When Ta2NbWMo2 (space group Cmmm) is calculated with HSE12s, the near-Fermi-level density of states (DOS, window half-width ≈ 0.2 eV) is 0.628 states/eV per atom.

We ran MS1 on Y2InGa (space group Amm2) and found that its near-Fermi-level density of states (DOS, window half-width ≈ 0.2 eV) is 0.824 states/eV per atom.

We ran LDA on Ti2CSi (space group P63/mmc) (+0.5% biaxial strain in the (0001) plane) (remark: doubtful) and found that its near-Fermi-level density of states (DOS, window half-width ≈ 0.2 eV) is 0.390 states/eV per atom.

When RuW2AlN4 (space group P3m1) is calculated with PBEsol, the near-Fermi-level density of states (DOS, window half-width ≈ 0.2 eV) is 0.535 states/eV per atom, the Voigt–Reuss–Hill shear modulus is 66.14 GPa, the polycrystalline Young's modulus (Hill) is 183.3 GPa, the elastic constant C11 is 305.2 GPa, the elastic constant C12 is 208.5 GPa and the elastic constant C13 is 228.0 GPa.

We ran AM05 on LaYCo (space group Immm) (remark: doubtful: the average over energy may be far from the value at the Fermi level itself, and can even change the other way) and found that its near-Fermi-level density of states (DOS, window half-width ≈ 0.2 eV) is 0.947 states/eV per atom.

When Sn2GePb5 (space group R3m) is calculated with PBEsol, the near-Fermi-level density of states (DOS, window half-width ≈ 0.2 eV) is 0.254 states/eV per atom, the Voigt–Reuss–Hill shear modulus is 11.89 GPa, the polycrystalline Young's modulus (Hill) is 32.02 GPa, the elastic constant C11 is 51.31 GPa, the elastic constant C12 is 27.31 GPa and the elastic constant C13 is 24.15 GPa.

When MoP (space group P-6m2) is calculated with N12, the near-Fermi-level density of states (DOS, window half-width ≈ 0.2 eV) is 0.386 states/eV per atom and the average band velocity magnitude at EF is 6.261 10⁵ m/s.

When AgAuIn4 (space group P4/mmm) (on the lattice of NiAuIn4) is calculated with LAK, the near-Fermi-level density of states (DOS, window half-width ≈ 0.2 eV) is 0.286 states/eV per atom.

We ran optB88-vdW on K2VI3F (space group Immm) and found that its near-Fermi-level density of states (DOS, window half-width ≈ 0.2 eV) is 0.324 states/eV per atom, its spin polarisation near the Fermi level is 100 % and its largest local magnetic moment (spin contribution) is 2.632 μ_B.

When BaNiGe (space group P4/nmm) (cell parameters taken from CaNiGe) is calculated with WC, the near-Fermi-level density of states (DOS, window half-width ≈ 0.2 eV) is 0.830 states/eV per atom.

When Sr2Rh (space group Fm-3m) is calculated with HSE06 (remark: doubtful: the average over energy may be far from the value at the Fermi level itself, and can even change the other way), the near-Fermi-level density of states (DOS, window half-width ≈ 0.2 eV) is 0.804 states/eV per atom.

When VNbWC3 (space group I4mm) (+1% uniaxial deformation along [100]) is calculated with SCAN+rVV10, the near-Fermi-level density of states (DOS, window half-width ≈ 0.2 eV) is 0.454 states/eV per atom.

We ran HSEsol on GdSnN (space group P4/nmm) (at 1 GPa) and found that its near-Fermi-level density of states (DOS, window half-width ≈ 0.2 eV) is 0.364 states/eV per atom, its spin polarisation near the Fermi level is 33.75 % and its largest local magnetic moment (spin contribution) is 6.915 μ_B.

When Ag5Pt (space group Pmmm) is calculated with AM05, the near-Fermi-level density of states (DOS, window half-width ≈ 0.2 eV) is 0.301 states/eV per atom.

We ran r2SCAN+SOC on Ta6AgAu3 (space group Amm2) and found that its near-Fermi-level density of states (DOS, window half-width ≈ 0.2 eV) is 0.578 states/eV per atom.

When SnSi4Ge2C (space group Pm) (-1% biaxial strain in the (001) plane) is calculated with PBEsol, the near-Fermi-level density of states (DOS, window half-width ≈ 0.2 eV) is 0.146 states/eV per atom, the energy difference ΔE with respect to the unstrained lattice is 1.687 meV/atom and the ⟨σ∥⟩ (tension positive) is -1.316 GPa.